Calculated properties

Crystal, Symmetry, Case, Theory, Remark, Result
sapphire (Al2O3), -, "N_O-Cu_i, charge -1, spin 1/2, about C1 symmetry, nucleus: O with 3 Al at 1.82 to 1.88 Å and 1 Cu at 2.01 Å, 2.53 Å from the atom with the most spin", r²SCAN on HSE06 geometries, this charge is never the stable one, CQ(¹⁷O) 1.97 MHz; N↑ − N↓ in the atom's Voronoi cell 0.123 electrons
ordered Hf0.5Zr0.5O2, "Pc, No. 7", "Sc_Hf-Ti_Hf, polar orthorhombic phase, Hf and Zr in alternate (001) planes, charge 0, spin 1/2, about C1 symmetry, nucleus: O with 1 Ti at 1.86 Å, 1 Zr at 2.26 Å and 1 Hf at 2.41 Å, 2.4 Å from the atom with the most spin", PBEsol on HSE06 geometries, "a lower, rearranged state exists; the sign means little, as η is near 1", CQ(¹⁷O) 2.47 MHz
monoclinic HfO2, "P2_1/c, No. 14", "Nb_Hf-V_O, charge +2, spin 1/2, on the O site with 3 Hf at a mean 2.08 Å, about C1 symmetry, nucleus: O with 1 Nb at 1.97 Å and 2 Hf at 2.12 to 2.17 Å, 1.97 Å from the atom with the most spin", r²SCAN on HSE06 geometries, -, CQ(¹⁷O) -2.04 MHz; N↑ − N↓ in the atom's Voronoi cell 0.057 electrons
baddeleyite (ZrO2), -, "Ga_Zr, charge +1, spin 1, about C1 symmetry, nucleus: O with 1 Ga at 2.13 Å and 2 Zr at 2.28 to 2.36 Å, with the most spin", r²SCAN on HSE06 geometries, "a lower, rearranged state exists", CQ(¹⁷O) -12.8 MHz; N↑ − N↓ in the atom's Voronoi cell 0.810 electrons